DFT results

B1 YP; DFT-PBEsol; Poisson's ratio from the Hill-averaged bulk and shear moduli 0.225; longitudinal sound velocity vl (polycrystalline) 6.197 km s⁻¹; vt (polycrystal) 3.692 km s⁻¹; θD from elastic constants 434.3 K